DFT results

Within rev-vdW-DF2, N diffusion in the Ir bulk (remark: the same calculation in r2SCAN missed its lab check) is found to have a migration barrier of the interstitial N of 2.06 eV.